DFT results

- tetragonal MgPd14Sb (P4/mmm, #123): r²SCAN real part of the dielectric function at 633 nm -12, dielectric loss factor ε″ at 633 nm wavelength 20
- monoclinic K2LiBS3 (C2, #5): r2SCAN shifted to the HSE06 gap long-wavelength limit of the optical refractive index n_∞ 1.86, ε_∞ 3.47, real part of the complex refractive index at 589 nm 1.92, long-wavelength refractive-index anisotropy 0.171, birefringence value (Δn) at λ = 589 nm 0.198, V-number 22
- AlWO4 (Cmmm): GW (G₀W₀@r2SCAN) computed direct band gap 1.64 eV, spectral weight of the quasiparticle peak at the VBM 0.73, quasiparticle weight at the conduction band minimum 0.73
- monoclinic Y2Ni6Ga (C2/m, #12): r²SCAN reflectivity for light of wavelength 450 nm 52 %, reflectivity for light of wavelength 550 nm 54 %, reflectivity for light of wavelength 633 nm 58 %, reflectivity for light of wavelength 650 nm 59 %
- cubic Cs2IrCl6 (Fm-3m, #225): r2SCAN+rVV10 net magnetization 0.045 T
- Y5GaSe4 (I4/m): r²SCAN reflectivity for light of wavelength 450 nm 31 %, reflectivity for light of wavelength 550 nm 32 %, reflectivity for light of wavelength 633 nm 36 %, reflectivity for light of wavelength 650 nm 38 %
- orthorhombic Pd3Pt3In2 (Pmmm, #47): r²SCAN perceptual lightness L* 84, CIE a* 0.00, b* coordinate in CIELAB colour space 3, C*_ab 3
- monoclinic La2CuGe2 (C2/m, #12): r²SCAN shear modulus μ 44.3 GPa, E 110 GPa, negative ratio of transverse to axial strain 0.24, D_calc 6.76 g/cm3, bulk modulus (K) 69.8 GPa, universal anisotropy index A^U 0.31
- monoclinic NaTl2NpCl6 (C2/m, #12): r2SCAN+U atomic volume 30 A^3/atom
- Ag3Au12In (P-6m2): r²SCAN atomic volume 18 A^3/atom
- monoclinic La2AlVO6 (P21/c, #14): r2SCAN+U average spin moment per V atom including induced moments 2 μB
- orthorhombic MgPd6Au5 (Cmmm, #65): r²SCAN reflectivity for light of wavelength 450 nm 53 %, reflectivity for light of wavelength 550 nm 60 %, reflectivity for light of wavelength 633 nm 64 %, reflectivity for light of wavelength 650 nm 65 %
- triclinic Pd4Ge (P-1, #2): r²SCAN elastic stiffness constant C44 36.2 GPa, elastic stiffness constant C55 39.7 GPa, elastic stiffness constant C66 45.3 GPa, elastic stiffness constant C14 3.8 GPa, elastic stiffness constant C15 -19.9 GPa, elastic stiffness constant C16 23.3 GPa
- orthorhombic PdPtSb (Pnma, #62): r²SCAN palladium 4d density of states at the Fermi energy per eV per palladium atom 0.33, platinum 5d density of states at the Fermi energy per eV per platinum atom 0.34, antimony 5s density of states at the Fermi energy per eV per antimony atom 0.083, antimony 5p density of states at the Fermi energy per eV per antimony atom 0.48
- triclinic C12H12Na2O14Rb2 (P-1, #2): r2SCAN+rVV10 elastic stiffness constant C45 14.5 GPa, elastic stiffness constant C46 13.1 GPa, elastic stiffness constant C56 10.0 GPa
- orthorhombic YPd5Si2 (Immm, #71): r²SCAN Im ε_inter at ħω = 3 eV 9.5, Im ε_inter at ħω = 5 eV 5.9